According to r2SCAN+rVV10, triclinic AgHF₅ in P1̄ has an average electron effective mass of 0.43 m_0.
According to r2SCAN+rVV10, triclinic LiPdI₄O₁₂ in P1̄ has an average electron effective mass of 4.10 m_0.
At the r2SCAN+U level, rhombohedral V₃NaK₂F₁₂ in R3̄ shows an average electron effective mass of 42.00 m_0.
At the r2SCAN+rVV10 level, monoclinic C₁₂H₁₂Br₂CdN₂ in C2/c shows an average electron effective mass of 9.40 m_0.
According to r2SCAN+rVV10, monoclinic PbSbS₂Cl in P2₁/m has an average electron effective mass of 0.34 m_0.
According to r2SCAN+rVV10, C6H8N10S2Zn in P-1 has an average electron effective mass of 7.90 m_0.
According to r2SCAN+rVV10, triclinic C₁₆H₁₄S₂ in P1̄ has an average electron effective mass of 1.30 m_0.
According to r2SCAN+U, Mn2Si4O11 in P-1 has an average electron effective mass of 11.00 m_0.
At the r2SCAN+rVV10 level, monoclinic C₈H₁₆Cl₂S₂Se in C2/c shows an average electron effective mass of 1.80 m_0.
According to r2SCAN+rVV10, triclinic C₂₈H₄₀O₂ in P1̄ has an average electron effective mass of 13.00 m_0.
At the r2SCAN+U level, triclinic Ba₃Mo₂O₁₈P₄ in P1̄ shows an average electron effective mass of 19.00 m_0.
At the r²SCAN level, rhombohedral GaO₃H₃ in R3̄ shows an average electron effective mass of 0.39 m_0.
According to r2SCAN+U, monoclinic WFeMg₂O₆ in P2₁/c has an average electron effective mass of 2.70 m_0.
According to r2SCAN+rVV10, orthorhombic PtFr₂P₂ in Cmcm has an average electron effective mass of 0.65 m_0.
According to r2SCAN+U, orthorhombic MoHg₂TlF₆ in Immm has an average electron effective mass of 11.00 m_0.
According to r²SCAN, tetragonal PuLiOSe in P4/nmm has an average electron effective mass of 3.80 m_0.
At the r²SCAN level, monoclinic AuSrF₆ in C2/m shows an average electron effective mass of 2.10 m_0.
According to r²SCAN, K2TlPu3O12 in R-3m has an average electron effective mass of 2.50 m_0.
According to r2SCAN+rVV10, triclinic C₇H₁₂ClNO₃S in P1̄ has an average electron effective mass of 23.00 m_0.
At the r2SCAN+rVV10 level, monoclinic CdSrCsBr₅ in C2/c shows an average electron effective mass of 0.46 m_0.
At the r2SCAN+rVV10 level, C18H14O2S2 in P-1 shows an average electron effective mass of 1.50 m_0.
According to r2SCAN+rVV10, CsMgBr3 in P63/mmc has an average electron effective mass of 0.32 m_0.
At the r2SCAN+rVV10 level, monoclinic SnPbI₄ in C2/m shows an average electron effective mass of 0.37 m_0.
At the r2SCAN+rVV10 level, monoclinic SnKCl₂F in P2₁/m shows an average electron effective mass of 0.74 m_0.